Computed values

Q: What does r2SCAN meta-GGA give for AlP (F-43m) with Ge on 6.25% of the P sites (1.5×10²¹ cm⁻³) (periodic array of neutral dopants, at the undoped r2SCAN lattice, no spin-orbit coupling) (remark: not checked against measurements; its carriers are neither clearly free nor bound; the valence band edge is ill-defined)?
A: The calculated ⟨E⟩ − E_VBM of the Ge p gap level is 0.05 eV, the calculated Ge p in-gap band minimum above the valence-band edge is -0.22 eV, the calculated upper edge of the Ge p gap level relative to the VBM is 0.39 eV, the occupation of the in-gap Ge p state is 89 % and the fraction of the Ge p level in the band gap residing on Ge is 33 %.